First-principles data

Q: What does MS1 give for Y2ScIn3Se6 [C2/m] (remark: doubtful: it includes the strain energy of another functional's geometry)?
A: The formation energy is -1.30 eV/atom.